Simulation summary

Ge$_{3}$O$_{3}$N$_{2}$ (space group #55), wavelength: 248, thickness: 2000, diameter: 50, bias: 3, gap: HSE06, bands: semilocal
functional: HSE06, with r2SCAN's spin-orbit correction
calculated absorber energy bandgap (E$_{g}$) in the photodiode: 3.43 eV

AuCoO$_{2}$ (space group #194), wavelength: 530, thickness: 600, diameter: 10, bias: 0.5, gap: HSE06, bands: semilocal
functional: HSE06, with r2SCAN's spin-orbit correction
calculated absorber energy bandgap (E$_{g}$) in the photodiode: 1.31 eV